Within r2SCAN, F on As's site in cubic BAs (space group F-43m) (neutral, F relaxed off the site) is found to have a distance r(F–B) to the nearest B (counting atoms neighbouring F or its initial position) of 1.41 Å, a radial force constant for the shortest F–B contact (counting B atoms neighbouring F or its unrelaxed site) of 19.1 eV/Å², a length of each of the 2nd through 4th shortest F–B contacts, counting neighbors of F and of its unrelaxed position of 2.63 Å and a k_stretch(F–B) for the 2nd–4th closest B to F among those adjacent to it or to its initial site of 0.5 eV/Å².

Within r2SCAN, the F_P defect in zinc blende boron phosphide (space group F-43m) (q = +1, S = 1/2, F displaced from the lattice site) is found to have a distance r(F–B) to the nearest B (counting atoms neighbouring F or its initial position) of 1.47 Å, a radial force constant for the shortest F–B contact (counting B atoms neighbouring F or its unrelaxed site) of 13.0 eV/Å², an interatomic distance from F to its 2nd nearest B among the neighbours of F and of its original site of 2.47 Å, a spring constant for stretching between fluorine and the 2nd closest boron atom adjacent to it or to its initial position of -0.3 eV/Å², an interatomic distance between F and the 3rd through 4th nearest of the boron atoms neighboring it or its unrelaxed position of 2.51 Å and a longitudinal spring constant between fluorine and its 3rd through 4th nearest boron atoms among the neighbors of its relaxed and initial positions of 0.0 eV/Å².